Calculated properties

| crystal | space group | functional | result | experimental value |
|---|---|---|---|---|
| NH₄AgMoS₄ | I4̄, No. 82 | r2SCAN+rVV10 | density 3.23 g/cm³; energy above competing phases 56 meV/atom; cohesive energy 3.66 eV/atom | - |
| CsBC₅ | Amm2, No. 38 | DFT-r2SCAN | density 3.35 g/cm³; cohesive energy 6.60 eV/atom; states at Fermi level 0.006 per eV per atom | - |
| BaCO₃ | R32, No. 155 | DFT-r2SCAN | density 3.85 g/cm³; cohesive energy 6.01 eV/atom | BaCO3 (witherite, Pnma): density 4.3 g/cm³ |
| YP2O6F | I-42d | DFT-r2SCAN | density 2.84 g/cm³; cohesive energy 5.85 eV/atom | - |
| RuZn | Pm-3m | DFT-r2SCAN | density 10.25 g/cm³; energy above competing phases 207 meV/atom; cohesive energy 3.79 eV/atom; states at Fermi level 0.68 per eV per atom | - |
| ZnTiWO₆ | R3, No. 146 | DFT-r2SCAN | density 6.33 g/cm³; energy above competing phases 86 meV/atom; cohesive energy 5.91 eV/atom | - |
| Cs₂NaAuO₂ | Ibam, No. 72 | DFT-r2SCAN | density 6.10 g/cm³; energy above competing phases 112 meV/atom; cohesive energy 2.97 eV/atom | - |
| CaFe₂Si₂ | I4/mmm, No. 139 | DFT-r2SCAN | density 4.42 g/cm³; states at Fermi level 0.40 per eV per atom | - |